beta-carborundum, strontium on the silicon site / r²SCAN / Q_Bader(Sr), q = +1 1.37 e / Q_Bader(Sr), q = 0 1.32 e / Q_Bader(Sr), q = -1 1.29 e
alpha-tin(II) oxide, strontium on the tin site / r2SCAN+rVV10 / Q_Bader(Sr), q = 0 1.54 e
(111) surface of SrF2, top Sr atom (originally bonded to 7 F) carrying 1 CH3 (the surface has 1 F fewer), 1.29 nm² cell / r2SCAN+rVV10 / Sr Bader charge 1.70 e / overall QTAIM (Bader) charge of the ligands -0.80 e / outward displacement of the Sr atom 0.00 Å / shortest bond length between the Sr atom and the surface 2.48 Å / number of remaining Sr–surface bonds 6
anatase titanium(IV) oxide, strontium on the titanium site / r²SCAN / Q_Bader(Sr), q = 0 1.61 e / Q_Bader(Sr), q = -2 1.57 e